r2SCAN+rVV10 gives HfCl4 adsorbed on a full inhibitor layer of trimethoxy(propyl)silane (bound by Si(nPr)(OMe)3 → SiC5H13O2* + CH2O* + ½ H2; 2.0 per nm²), less one molecule per cell, on pristine Mo(110) (1.54 nm² supercell) (remark: it binds more strongly between the inhibitors) a shortest chlorine–molybdenum distance, from the molecule to the surface of 2.61 Å, a shortest hafnium–molybdenum distance, from the molecule to the surface of 2.68 Å, a vertical distance of the precursor's Hf above the undisturbed layer's highest heavy atom of -2.9 Å and a net Bader charge of the adsorbed molecule of -0.87 e.